Q: What does DFT-PBEsol give for orthorhombic Fe2Pd3Ni3 [Pmmm] (ε_biax = -3% in the (001) plane)?
A: The net magnetic moment μ is 1.13 Bohr magnetons per atom.

Q: What does vdW-DF2 give for SrCu3Ge4O12 [Im-3]?
A: The net magnetic moment μ is 0.15 Bohr magnetons per atom.

Task: estimate the DFT (LDA) result for trigonal KCdCrBr6 [P312] (ε_biax = +1% in the (0001) plane).
Answer: net magnetic moment μ 0.33 Bohr magnetons per atom

Q: What does DFT-r2SCAN give for orthorhombic MnFe3Al2 [Cmmm] (pressure: 8 GPa)?
A: The net magnetic moment μ is 1.03 Bohr magnetons per atom.

Q: What does OFR2 give for rhombohedral KReBr6 [R-3] (ε_biax = -2% in the (0001) plane)?
A: The net magnetic moment μ is 0.25 Bohr magnetons per atom.

Task: estimate the DFT-PBEsol result for monoclinic lithium chromite [C2/m] (ε_biax = +0.75% in the (001) plane).
Answer: net magnetic moment μ 0.00 Bohr magnetons per atom

Q: What does DD-r2SCANH give for rhombohedral potassium hexafluoroosmate(V) [R-3]?
A: The net magnetic moment μ is 0.38 Bohr magnetons per atom.

Q: What does DFT-PBEsol give for cubic Ru3Ge [Fm-3m] (in the Fe3Ge lattice)?
A: The net magnetic moment μ is 0.00 Bohr magnetons per atom.

Q: What does r2SCAN+SOC give for orthorhombic GdCN2F [Cmcm] (in the LaCN2F lattice)?
A: The net magnetic moment μ is 1.40 Bohr magnetons per atom.

Q: What does DFT-r2SCAN give for orthorhombic Mn3Ga4 [Immm]?
A: The net magnetic moment μ is 1.33 Bohr magnetons per atom.

Task: estimate the HSE12s result for cubic Ti5Ru3 [Im-3m].
Answer: net magnetic moment μ 0.40 Bohr magnetons per atom

Task: estimate the DFT (LDA) result for trigonal RuCo2NiAl2 [P3m1].
Answer: net magnetic moment μ 0.18 Bohr magnetons per atom

Q: What does DFT-PBEsol give for hexagonal VNiSb [P6_3/mmc]?
A: The net magnetic moment μ is 0.36 Bohr magnetons per atom.

Task: estimate the DFT-r2SCAN result for FeCoPtAu5 [Pmm2].
Answer: net magnetic moment μ 0.66 Bohr magnetons per atom

Q: What does mBEEF give for cubic Pt7Co [Fm-3m] (in the Ru7Co lattice)?
A: The net magnetic moment μ is 0.42 Bohr magnetons per atom.

Q: What does DFT-PBEsol give for CsKMoOF5 [Imm2] (+2% biaxial strain in the (010) plane, other dimensions held)?
A: The net magnetic moment μ is 0.11 Bohr magnetons per atom.

Task: estimate the r2SCAN+rVV10+SOC result for C5H10N2NiO8 [P-1] (at 4 GPa).
Answer: net magnetic moment μ 0.08 Bohr magnetons per atom

Task: estimate the DFT (LDA) result for trigonal Tl2LiMnH6 [P-3m1] (pressure: 2 GPa).
Answer: net magnetic moment μ 0.20 Bohr magnetons per atom

Task: estimate the SOGGA11 result for MnPt7 [I4/mmm] (+2.25% uniaxial strain along [001], other dimensions held).
Answer: net magnetic moment μ 0.00 Bohr magnetons per atom

Q: What does DFT (LDA) give for cubic ordered Hf0.5Zr0.5Mn2 [F-43m] (moments at tetrahedral angles)?
A: The net magnetic moment μ is 0.00 Bohr magnetons per atom.

Task: estimate the DFT-PBEsol result for tetragonal Ti2Nb3Co5 [P4/mmm] (in the Ti2Nb3Ru5 lattice).
Answer: net magnetic moment μ 0.62 Bohr magnetons per atom

Task: estimate the DFT-PBEsol result for tetragonal W3MoCu2Co10 [P4/mmm] (pressure: 7.5 GPa) (remark: doubtful: a reported test of magnetic order or of stability may not show what is said of it).
Answer: net magnetic moment μ 0.11 Bohr magnetons per atom

Task: estimate the DFT-HSE06 result for Sr3NiO4 [R-3c] (on the lattice of Ba3NiO4).
Answer: net magnetic moment μ 0.25 Bohr magnetons per atom

Task: estimate the DFT-r2SCAN result for orthorhombic Mn3Cu2Ag3 [Immm] (in the Mn3Cu2Zn3 lattice).
Answer: net magnetic moment μ 1.55 Bohr magnetons per atom

Task: estimate the vdW-DF-C09 result for rhombohedral LaTi2FeO6 [R3].
Answer: net magnetic moment μ 0.30 Bohr magnetons per atom

Task: estimate the r2SCAN+SOC result for cubic CaNiO3 [Pm-3m] (remark: doubtful).
Answer: net magnetic moment μ 0.14 Bohr magnetons per atom

Task: estimate the DFT (LDA) result for tetragonal Pt5Ni [P4/mmm] (AFM, alternating (100) planes) (remark: doubtful).
Answer: net magnetic moment μ 0.05 Bohr magnetons per atom

Task: estimate the DFT (LDA) result for tetragonal FeRhNi2 [P4/mmm].
Answer: net magnetic moment μ 1.17 Bohr magnetons per atom

Q: What does vdW-DF-cx give for tetragonal FeCo2Ni [P4/mmm]?
A: The net magnetic moment μ is 1.59 Bohr magnetons per atom.

Q: What does DFT-r2SCAN give for tetragonal Os4FeGa5 [P4/mmm]?
A: The net magnetic moment μ is 0.22 Bohr magnetons per atom.

Task: estimate the rMS-RPBEl result for hexagonal MnMoIr6 [P-6m2] (↑↑ spin arrangement).
Answer: net magnetic moment μ 0.32 Bohr magnetons per atom

Q: What does DFT-HSE06 give for Ta2TiO6 [C2/m] (C2/m order with 67% unlike pairs)?
A: The net magnetic moment μ is 0.22 Bohr magnetons per atom.